orthorhombic GeSi$_2$O$_6$ (space group C222, #21) by HSE06@PBE → calculated E$_g$^dir 6.737 eV
SiGe (space group P63/mmc), -1.2% uniaxial strain along [11-20] by PBE0@PBE → calculated E$_g$^dir 1.960 eV
monoclinic BiSb$_3$S$_2$Te$_4$ (space group Cm, #8) by PBE0 → calculated E$_g$^dir 0.764 eV
MoSeTe (space group R3m), +2.4% biaxial strain in the (0001) plane by GW (G₀W₀@PBEsol) → calculated E$_g$^dir 1.482 eV
monoclinic LiInBr$_2$I$_2$ (space group P2/m, #10), (100) biaxial strain, ε = +2% by PBE+D3(BJ) → calculated E$_g$^dir 1.737 eV
orthorhombic InB$_7$N$_8$ (space group Cmm2, #35) by DFT-LDA → calculated E$_g$^dir 2.631 eV
gallium(III) phosphide by GGA-PBE → calculated E$_g$^dir 1.558 eV [observed: smallest direct gap = 2.88 eV (0 K, optical absorption)]
Na3OI (space group Pm-3m), +1.2% biaxial strain in the (001) plane by GW (G₀W₀@PBE) → calculated E$_g$^dir 3.118 eV